DFT results

Q: What does LAK + Boltzmann transport with a constant mean free path give for C54 TiSi2 (space group Fddd, orthorhombic) (r2SCAN structure, axes a < b < c) (remark: not checked against measurements)?
A: The transverse orbital magnetoresistance Δρ/ρ at Bλ = 100 T nm (averaged over three axes) is 0.57 %, the transverse orbital magnetoresistance Δρ/ρ at Bλ = 1000 T nm (averaged over three axes) is 24 %, the orbital Δρ/ρ (B ∥ I, three-axis average, Bℓ = 100 T nm) is 0.27 % and the orbital Δρ/ρ (B ∥ I, three-axis average, Bℓ = 1000 T nm) is 10 %.

Task: estimate the r2SCAN + SOC + Boltzmann transport with a constant mean free path result for Pd5InAs (space group P4/mmm, tetragonal) (r2SCAN structure) (remark: not checked against measurements).
Answer: transverse orbital magnetoresistance Δρ/ρ at Bλ = 100 T nm (averaged over three axes) 1.3 %, transverse orbital magnetoresistance Δρ/ρ at Bλ = 1000 T nm (averaged over three axes) 41 %, orbital Δρ/ρ (B ∥ I, three-axis average, Bℓ = 100 T nm) 0.29 % and orbital Δρ/ρ (B ∥ I, three-axis average, Bℓ = 1000 T nm) 11 %

Q: What does r2SCAN + Boltzmann transport with a constant mean free path give for CaPtGe (space group Pnma, orthorhombic) (r2SCAN structure, axes b < a < c) (remark: not checked against measurements)?
A: The transverse orbital magnetoresistance Δρ/ρ at Bλ = 100 T nm (averaged over three axes) is 2.2 %, the transverse orbital magnetoresistance Δρ/ρ at Bλ = 1000 T nm (averaged over three axes) is 37 %, the orbital Δρ/ρ (B ∥ I, three-axis average, Bℓ = 100 T nm) is 0.82 % and the orbital Δρ/ρ (B ∥ I, three-axis average, Bℓ = 1000 T nm) is 17 %.

Q: What does HSE06 + Boltzmann transport with a constant mean free path give for HfNiP (space group Pnma, orthorhombic) (r2SCAN structure, axes b < a < c) (remark: not checked against measurements)?
A: The transverse orbital magnetoresistance Δρ/ρ at Bλ = 100 T nm (averaged over three axes) is 2.4 %, the transverse orbital magnetoresistance Δρ/ρ at Bλ = 1000 T nm (averaged over three axes) is 54 %, the orbital Δρ/ρ (B ∥ I, three-axis average, Bℓ = 100 T nm) is 1.4 % and the orbital Δρ/ρ (B ∥ I, three-axis average, Bℓ = 1000 T nm) is 28 %.

Q: What does PBEsol + Boltzmann transport with a constant mean free path give for L10 CuAu (space group P4/mmm, tetragonal) (r2SCAN structure) (remark: not checked against measurements; the lattice has imaginary phonons at 295 K in one or more functionals)?
A: The transverse orbital magnetoresistance Δρ/ρ at Bλ = 100 T nm (averaged over three axes) is 0.93 %, the transverse orbital magnetoresistance Δρ/ρ at Bλ = 1000 T nm (averaged over three axes) is 21 %, the orbital Δρ/ρ (B ∥ I, three-axis average, Bℓ = 100 T nm) is 0.11 % and the orbital Δρ/ρ (B ∥ I, three-axis average, Bℓ = 1000 T nm) is 1.9 %.

Q: What does r2SCAN + Boltzmann transport with a constant mean free path give for Os2Al3 (space group I4/mmm) (r2SCAN structure) (remark: not checked against measurements)?
A: The transverse orbital magnetoresistance Δρ/ρ at Bλ = 100 T nm (averaged over three axes) is 0.46 %, the transverse orbital magnetoresistance Δρ/ρ at Bλ = 1000 T nm (averaged over three axes) is 22 %, the orbital Δρ/ρ (B ∥ I, three-axis average, Bℓ = 100 T nm) is 0.12 % and the orbital Δρ/ρ (B ∥ I, three-axis average, Bℓ = 1000 T nm) is 7.0 %.

Task: estimate the r2SCAN + SOC + Boltzmann transport with a constant mean free path result for HfOsP (space group P-62m, hexagonal) (r2SCAN structure) (remark: not checked against measurements).
Answer: transverse orbital magnetoresistance Δρ/ρ at Bλ = 100 T nm (averaged over three axes) 2.2 %, transverse orbital magnetoresistance Δρ/ρ at Bλ = 1000 T nm (averaged over three axes) 50 %, orbital Δρ/ρ (B ∥ I, three-axis average, Bℓ = 100 T nm) 1.0 % and orbital Δρ/ρ (B ∥ I, three-axis average, Bℓ = 1000 T nm) 21 %

Q: What does r2SCAN + Boltzmann transport with a constant mean free path give for LaCuPb (space group P63/mmc, hexagonal) (r2SCAN structure) (remark: not checked against measurements)?
A: The transverse orbital magnetoresistance Δρ/ρ at Bλ = 100 T nm (averaged over three axes) is 3.2 %, the transverse orbital magnetoresistance Δρ/ρ at Bλ = 1000 T nm (averaged over three axes) is 100 %, the orbital Δρ/ρ (B ∥ I, three-axis average, Bℓ = 100 T nm) is 0.51 % and the orbital Δρ/ρ (B ∥ I, three-axis average, Bℓ = 1000 T nm) is 9.7 %.

Q: What does LAK + Boltzmann transport with a constant mean free path give for SrCu2Sb2 (space group P4/nmm) (r2SCAN structure) (remark: not checked against measurements)?
A: The transverse orbital magnetoresistance Δρ/ρ at Bλ = 100 T nm (averaged over three axes) is 4.0 %, the transverse orbital magnetoresistance Δρ/ρ at Bλ = 1000 T nm (averaged over three axes) is 120 %, the orbital Δρ/ρ (B ∥ I, three-axis average, Bℓ = 100 T nm) is 0.54 % and the orbital Δρ/ρ (B ∥ I, three-axis average, Bℓ = 1000 T nm) is 7.8 %.

Task: estimate the r2SCAN + Boltzmann transport with a constant mean free path result for epsilon-Ti2N (space group P42/mnm) (r2SCAN structure) (remark: not checked against measurements).
Answer: transverse orbital magnetoresistance Δρ/ρ at Bλ = 100 T nm (averaged over three axes) 1.2 %, transverse orbital magnetoresistance Δρ/ρ at Bλ = 1000 T nm (averaged over three axes) 37 %, orbital Δρ/ρ (B ∥ I, three-axis average, Bℓ = 100 T nm) 0.60 % and orbital Δρ/ρ (B ∥ I, three-axis average, Bℓ = 1000 T nm) 19 %

Task: estimate the PBEsol + Boltzmann transport with a constant mean free path result for YNi2B2C (space group I4/mmm, tetragonal) (r2SCAN structure) (remark: not checked against measurements).
Answer: transverse orbital magnetoresistance Δρ/ρ at Bλ = 100 T nm (averaged over three axes) 1.4 %, transverse orbital magnetoresistance Δρ/ρ at Bλ = 1000 T nm (averaged over three axes) 31 %, orbital Δρ/ρ (B ∥ I, three-axis average, Bℓ = 100 T nm) 0.56 % and orbital Δρ/ρ (B ∥ I, three-axis average, Bℓ = 1000 T nm) 14 %

Q: What does r2SCAN + SOC + Boltzmann transport with a constant mean free path give for YPd2Si (space group Pnma, orthorhombic) (r2SCAN structure, axes c < b < a) (remark: not checked against measurements)?
A: The transverse orbital magnetoresistance Δρ/ρ at Bλ = 100 T nm (averaged over three axes) is 3.5 %, the transverse orbital magnetoresistance Δρ/ρ at Bλ = 1000 T nm (averaged over three axes) is 77 %, the orbital Δρ/ρ (B ∥ I, three-axis average, Bℓ = 100 T nm) is 0.92 % and the orbital Δρ/ρ (B ∥ I, three-axis average, Bℓ = 1000 T nm) is 13 %.

Q: What does PBEsol + Boltzmann transport with a constant mean free path give for LuAuGe (space group P63mc, hexagonal) (r2SCAN structure) (remark: not checked against measurements)?
A: The transverse orbital magnetoresistance Δρ/ρ at Bλ = 100 T nm (averaged over three axes) is 2.6 %, the transverse orbital magnetoresistance Δρ/ρ at Bλ = 1000 T nm (averaged over three axes) is 110 %, the orbital Δρ/ρ (B ∥ I, three-axis average, Bℓ = 100 T nm) is 0.60 % and the orbital Δρ/ρ (B ∥ I, three-axis average, Bℓ = 1000 T nm) is 13 %.

Q: What does r2SCAN + Boltzmann transport with a constant mean free path give for Ta2Si (space group I4/mcm) (r2SCAN structure) (remark: not checked against measurements)?
A: The transverse orbital magnetoresistance Δρ/ρ at Bλ = 100 T nm (averaged over three axes) is 2.5 %, the transverse orbital magnetoresistance Δρ/ρ at Bλ = 1000 T nm (averaged over three axes) is 62 %, the orbital Δρ/ρ (B ∥ I, three-axis average, Bℓ = 100 T nm) is 1.4 % and the orbital Δρ/ρ (B ∥ I, three-axis average, Bℓ = 1000 T nm) is 25 %.

Q: What does PBEsol + Boltzmann transport with a constant mean free path give for Sr2Nb5O9 (space group P4/mmm) (r2SCAN structure) (remark: not checked against measurements)?
A: The transverse orbital magnetoresistance Δρ/ρ at Bλ = 100 T nm (averaged over three axes) is 1.1 %, the transverse orbital magnetoresistance Δρ/ρ at Bλ = 1000 T nm (averaged over three axes) is 49 %, the orbital Δρ/ρ (B ∥ I, three-axis average, Bℓ = 100 T nm) is 0.21 % and the orbital Δρ/ρ (B ∥ I, three-axis average, Bℓ = 1000 T nm) is 2.0 %.

Q: What does HSE06 + Boltzmann transport with a constant mean free path give for Ta3AlC2 MAX phase (r2SCAN structure) (remark: not checked against measurements; this method found a gap on its coarse mesh, which may be false)?
A: The transverse orbital magnetoresistance Δρ/ρ at Bλ = 100 T nm (averaged over three axes) is 8.6 %, the transverse orbital magnetoresistance Δρ/ρ at Bλ = 1000 T nm (averaged over three axes) is 290 %, the orbital Δρ/ρ (B ∥ I, three-axis average, Bℓ = 100 T nm) is 2.3 % and the orbital Δρ/ρ (B ∥ I, three-axis average, Bℓ = 1000 T nm) is 20 %.